DFT results

Q: What does r2SCAN give for Sr2Sn2V4WMoO22 (P1)?
A: The density is 4.42 g/cm³, the energy above competing phases is 22 meV/atom and the cohesive energy is 5.75 eV/atom.

Q: What does r²SCAN+U give for ilmenite-type LiTaO3 (R-3)?
A: The density is 7.01 g/cm³.
As measured, LiTaO3 (trigonal, R3c) has a density of 7.45 g/cm³ (single crystal, 298 K).

Q: What does r²SCAN+U give for CrTi2V2O8 (#1)?
A: The density is 4.64 g/cm³ and the energy above competing phases is 22 meV/atom.

Q: What does r2SCAN give for Y2AlTeSeBr5 (C2)?
A: The density is 3.83 g/cm³, the energy above competing phases is 31 meV/atom and the cohesive energy is 4.10 eV/atom.

Task: estimate the r2SCAN result for Mg7Be5Si6O24 (#1).
Answer: density 2.83 g/cm³, energy above competing phases 42 meV/atom and cohesive energy 6.02 eV/atom

Q: What does r2SCAN give for LiTaNb2HO3 (P4/mmm)?
A: The density is 8.80 g/cm³, the energy above competing phases is 273 meV/atom, the cohesive energy is 5.81 eV/atom and the states at Fermi level is 0.47 per eV per atom.

Task: estimate the r2SCAN result for Zr6N5 (#12).
Answer: density 7.08 g/cm³, energy above competing phases 6 meV/atom, cohesive energy 7.07 eV/atom and states at Fermi level 0.40 per eV per atom

Task: estimate the r2SCAN result for Ni2AlSi3 (#160).
Answer: density 4.78 g/cm³, energy above competing phases -15 meV/atom, cohesive energy 4.96 eV/atom and states at Fermi level 0.16 per eV per atom

Task: estimate the r2SCAN result for RaLa4Ti4O15 (#165).
Answer: density 6.70 g/cm³, energy above competing phases 35 meV/atom and cohesive energy 6.83 eV/atom

Task: estimate the r2SCAN result for NaHf4TiCo5Sb4Te2 (#156).
Answer: density 9.06 g/cm³ and cohesive energy 4.80 eV/atom

Task: estimate the rev-vdW-DF2 result for Na2O2 (sodium peroxide) (#194).
Answer: density 2.58 g/cm³ and energy above competing phases 11 meV/atom
In the lab, Na2O2 (hexagonal, P-62m) shows a density of 2.6 g/cm³.

Task: estimate the r2SCAN result for Mg4HgCd3 (I4/mmm).
Answer: density 6.36 g/cm³, energy above competing phases 16 meV/atom, cohesive energy 1.44 eV/atom and states at Fermi level 0.31 per eV per atom